Calculated properties

* MoO9TiW (space group P4mm): HISS magnetization M 0.17 μB per atom
* ordered Sc0.2In0.8N, thin (100)-oriented layer, thickness ≈ 7 Å, indexed as {310} in the underlying cubic cell, Y substituted for the outermost In: HSE12s calculated bandgap energy 1.25 eV
* HfSnZr (space group P4/nmm), (100)-oriented surface, t_film = 10.2 Å: PBEsol near-Fermi-level density of states (DOS, window half-width ≈ 0.2 eV) 1.194 states/eV per atom
* ordered Sn0.2Ge0.8S0.4Te0.6 (space group R3m), (11-20)-oriented surface, t_film = 4.1 Å: r2SCAN EA 3.90 eV
* HfCoAs (space group Pnma), neutral Co vacancy, 24-atom cell: PBEsol near-Fermi-level density of states (DOS, window half-width ≈ 0.4 eV) 0.490 states/eV per atom
* Cs2MoOBr5 (space group I4mm), (100) surface, 11.2 Å film: r2SCAN largest local magnetic moment (spin contribution) 0.475 μB
* Nb4SiZn (space group P4/mcc), (101)-oriented surface, t_film = 5.9 Å: HSE12 near-Fermi-level density of states (DOS, window half-width ≈ 0.2 eV) 0.450 states/eV per atom
* Nb2Ru (space group I4/mmm), (001)-oriented surface, t_film = 4.8 Å: PBEsol work function φ 3.71 eV
* C15 Cr2Nb (space group Fd-3m), Sr incorporated on the Nb sublattice, sublattice concentration 1/8: PBEsol near-Fermi-level density of states (DOS, window half-width ≈ 0.4 eV) 1.047 states/eV per atom
* AlN: HSE12s calculated largest spacing between adjacent energy levels near the Fermi level 5.816 eV, calculated HOMO-LUMO gap 5.816 eV; vs measured: band gap 6.2 eV (adamantine, 300 K)
* Nb5Mo4Ru (space group P4/mmm), (110) surface, 6.8 Å film: HSE06 calculated bandgap energy 0.00 eV
* beta-O2Pb (space group P42/mnm), (110)-oriented surface, t_film = 10.6 Å: r2SCAN EA 7.24 eV
* AlAu6Pd2 (space group C2/m), (110)-oriented surface, t_film = 5.8 Å: PBEsol average distance from each atom to its closest neighbor 2.560 angstrom, film thickness (nucleus to nucleus) 4.804 angstrom, smallest interatomic separation 2.434 angstrom
* GaLa2N3 (space group C2/c), (001)-oriented surface, t_film = 17.8 Å: r2SCAN EA 2.03 eV
* TiNbMo6 (space group Amm2): r2SCAN unit-cell parameter a 4.483 angstrom, lattice parameter b 6.331 angstrom, lattice constant c 8.934 angstrom
* S4Sn3Te4Ti (space group C2), vanadium incorporated on the Sn sublattice (next to 2 S and 4 Te), sublattice concentration 1/6: rev-vdW-DF2 near-Fermi-level density of states (DOS, window half-width ≈ 0.4 eV) 0.426 states/eV per atom